crystal  system  method  result
first transition state in the aqueous cleavage of the Si-Si bond of SiH2(SiH3)-SiH3 (a cluster model of silicon) by water (helped by ethylenediamine)  3 further explicit waters, etchant at 1 mol/L, associative path; at this point: Si-O forms and H transfer  B3LYP-D4/C-PCM  length of the Si–Si bond to the leaving group 2.341 Å; imaginary frequency magnitude 95 1/cm; forming Si–O bond distance 2.376 Å; angle θ between the incipient bond and the bond to the leaving group (LG) 86 deg
first intermediate in the aqueous cleavage of the Si-Si bond of Si(SiH3)2(OH)-SiH3 (a cluster model of silicon) by NH2O⁻  3 further explicit waters, etchant at 1 mol/L, associative path; at this point: adduct  B3LYP-D4/C-PCM  length of the Si–Si bond to the leaving group 2.352 Å
the first transition state in the aqueous oxidation of the Si-Si bond of SiH2(OH)-SiH2SiH3 (a cluster model of silicon) by HO2⁻  3 further explicit waters, etchant at 1 mol/L, multistep oxidation; at this point: Si-O forms  B3LYP-D4/C-PCM  length of the Si–Si bond to the leaving group 2.343 Å; imaginary frequency magnitude 61 1/cm; forming Si–O bond distance 2.429 Å; angle θ between the incipient bond and the bond to the leaving group (LG) 77 deg
the first intermediate in the aqueous cleavage of the Si-Si bond of SiHF2-SiH3 (a cluster model of silicon) by HF2⁻  3 further explicit waters, etchant at 1 mol/L, associative path; at this point: adduct  B3LYP-D4/C-PCM  length of the Si–Si bond to the leaving group 2.356 Å